Simulation summary

AgAuCl2 (space group C2/m) / r2SCAN+rVV10 shifted to the HSE06 gap / index of refraction at 589 nm along a principal axis tilted 43° from a 2.10 / refractive index at 589 nm for light polarized along b 2.20 / refractive index at 589 nm at 37° to the c axis 2.33
LiAg₂PSe₄ (space group I4̄, no. 82) / r²SCAN / main component V_zz of the EFG tensor at Se 46.1 ×10²¹ V/m² / EFG asymmetry parameter η at the Se site 0.19